Calculated properties

Task: estimate the PBEsol on HSE06 geometries result for the C–Ta complex (C_{O}–Ta_{Hf}) in monoclinic HfO2 in P21/c (charge 0, spin 1/2, on the O site with 4 Hf at a mean 2.20 Å, about C1 symmetry, nucleus: Hf with 6 O at 2.03 to 2.29 Å and 1 C at 2.25 Å, 2.25 Å from the atom with the most spin) (remark: hardly checked against measurements for such a metal; this charge is never the stable one; the isotropic part lacks core polarization).
Answer: Hf-177 isotropic HFCC 30.7 MHz and dipolar ¹⁷⁷Hf hyperfine coupling constant T (A∥ = a_iso + 2T) 4.83 MHz

Q: What does r²SCAN+rVV10 on rescaled r²SCAN geometries give for C trapped at a vacancy of Nb in NbN in P-6m2 (C next to 1 N, host N displaced off the lattice sites) (remark: not checked against measurements)?
A: The binding energy E_b between the vacancy and the C interstitial (zero-point vibrations omitted, positive if binding is favourable) is 2.24 eV and the trapping energy of interstitial carbon at the vacancy (positive if trapping is favourable, including r2SCAN zero-point energy) is 2.25 eV.

Task: estimate the PBEsol on r²SCAN geometries result for vacancy-mediated migration of Ga in Nb4N3 in I4/mmm (Nb sublattice, paired with V_Nb, rich limits at the elemental references or the onset of spontaneous vacancy formation, other compounds not considered) (remark: the same calculation in r2SCAN missed its lab check; diffusion in real samples may be far faster).
Answer: E_a for diffusion, equilibrium c_v, Nb-rich 5.41 eV and E_a for diffusion, equilibrium c_v, N-rich 3.37 eV

Q: What does a mean-field microkinetic model on rev-vdW-DF2 (worse than guessing on published processes) give for thermal ALD of TiAl on Al-terminated γ-TiAl(110) from Ti(N(CH3)2)4, then AlH3(N(CH3)3) (doses: 10 Pa for 2 s then 100 Pa for 10 s, with 5 s purges) (remark: this model missed its lab check; the model has no sink for the precursor's carbon, so any that stays limits growth; some by-products' volatility is assumed; saturation is unsure, as dense layers rebuild the surface; the cycles deposit an excess of the co-reactant's metal, with solid AlN favoured; the co-reactant alone keeps depositing its own metal; the cycles swing, perhaps falsely, and their mean is taken)?
A: The net growth per cycle (GPC) of Al at 400 °C is 1.9 atoms/nm² and the net growth per cycle (GPC) of Ti at 400 °C is 0.050 atoms/nm².